{"formula": "BaTiO3-based perovskite alloy with 1 Sr on the Ba sublattice and 1 Zr on the Ti sublattice per 8 formula units", "case": "a single unstressed quasi-random cell", "xc": "PBEsol", "remark": "not checked against measurements", "energy with respect to 0.875 BaTiO3 + 0.125 SrZrO3 in their perovskite phases [meV per formula unit]": 0.9}